First-principles data

formula & case & method & remark & ΔE relative to the polar Pca2_1 phase [meV per formula unit] \\
\hline
vacancy-compensated N-doped tetragonal ZrO2 (P42/nmc), with N on 6.25% of anion sites and vacancies on 3.12% of O sites & stress-free, Zr32O58N4 cell & r2SCAN+rVV10 & this method missed its lab check; the polar phase is strongly distorted; a more distorted form of the stress-free polar phase is lower & -23.5 \\